DFT results

Within r²SCAN, La substituting for Sr ($\mathrm{La_{Sr}}$) in SrYGa$_{4}$ in I$\bar{4}$m2 (1 in every 5 substituted) is found to have a substitutional energy of -0.86 eV.

Co substituting for Nb ($\mathrm{Co_{Nb}}$) in lithium niobite (LiNbO$_{2}$) (5.56% Co substitution) was studied in GGA-PBEsol, where its M$_{tot}$ per cell equals 3.999 μ_B and its highest spin magnetic moment among all atomic sites equals 2.393 μ_B.

Within r²SCAN, the (11-20) surface of Ni3Si4 in R-3m (9.0 Å film) is found to have a surface energy σ of 1.76 J/m2.

Within r²SCAN, Zn substituting for Ga ($\mathrm{Zn_{Ga}}$) in Rh$_{7}$Ga in Fm$\bar{3}$m (1 in every 4 substituted) is found to have an a of 7.595 Å, an avg. dopant–NN distance (12 neighbors) of 2.689 Å and a volumetric strain based on volume per atom of -0.104 %.

Within HSE, Hf substituting for Mg ($\mathrm{Hf_{Mg}}$) in chalcopyrite MgSiP$_{2}$ in I$\bar{4}$2d (1 in every 10 substituted) (remark: doubtful: it includes the strain energy of another functional's geometry) is found to have a substitutional energy of 1.85 eV.

A neutral Rh vacancy in YRhF6 in R-3 (32-atom cell) was studied in GGA-PBEsol, where its M$_{tot}$ per cell equals 3 μ_B and its highest spin magnetic moment among all atomic sites equals 0.507 μ_B.

A (100) slab of LaZnAl in Pnma (11.5 Å slab) was studied in r2SCAN+SOC, where its density of states within about 0.2 eV of the Fermi energy equals 0.628 states/eV per atom.

Within GGA-PBEsol, CaLa2Ag6 in P6/mmm is found to have a c$_{33}$ of 47.94 GPa, a c$_{44}$ of 20.52 GPa, an isotropic Poisson ratio (VRH) of 0.363, a longitudinal wave speed c$_{L}$ in a polycrystal of 3.236 km/s, a transverse sound velocity v$_{t}$ of the polycrystalline aggregate of 1.502 km/s and a θ$_{D}$ from elastic constants of 176.7 K.

Within LDA, Ti$_{5}$W in Cmmm is found to have a density of states within about 0.4 eV of the Fermi energy of 1.508 states/eV per atom.

A (100) slab of In$_{2}$PAs in Pca2$_{1}$ (10.9 Å slab) was studied in HSE, where its calculated VBM–CBM gap equals 1.11 eV.

Within r²SCAN, PtAu3Pd2Cu6 in I4mm is found to have a density of states within about 0.4 eV of the Fermi energy of 0.347 states/eV per atom and an energy of mixing ΔE$_{mix}$ (reference states: Pt$_{2}$PdCu$_{3}$ and Au$_{2}$PdCu$_{3}$, both in space group P4/mmm) of -8.526 meV per atom.

A (100) slab of MgC$_{2}$ in P4$_{2}$/mnm (7.8 Å slab) was studied in GGA-PBEsol, where its IP equals 6.18 eV.

Within HSE, Se substituting for S ($\mathrm{Se_{S}}$) in La$_{6}$SbTe$_{3}$S$_{2}$ in C2/m (1 in every 6 substituted) is found to have a density of states within about 0.4 eV of the Fermi energy of 0.405 states/eV per atom.

The (010) surface of MgHg2S3 in Imm2 (6.1 Å film) was studied in HISS, where its electron affinity χ equals 3.97 eV.

Within PET-MAD-S 1.6 (machine-learned potential), ZnCd$_{2}$Te$_{3}$ in Cmc2$_{1}$ is found to have an atomic volume of 32.8 Å³/atom.

Within r²SCAN, Te substituting for Se ($\mathrm{Te_{Se}}$) in MgIn$_{2}$Se$_{4}$ in I$\bar{4}$ (1 in every 20 substituted) is found to have a substitutional energy of 0.58 eV.